Q: What does hybrid DFT (HSE06) give for MgZn3Se4 [I-42m] (wavelength: 589)?
A: The refractive index n at 589 nm from the HSE06 band structure is 2.44 and the birefringence Δn (λ = 589 nm, HSE06 bands) is 0.000.

Task: estimate the hybrid DFT (HSE06) result for γ-Sr2GeSe4 (wavelength: 589).
Answer: refractive index n at 589 nm from the HSE06 band structure 2.46 and birefringence Δn (λ = 589 nm, HSE06 bands) 0.075